HSE06+D3(BJ) predicts that NbTe5 (Cmcm) has a density of states within about 0.4 eV of the Fermi energy of 0.379 states/eV per atom.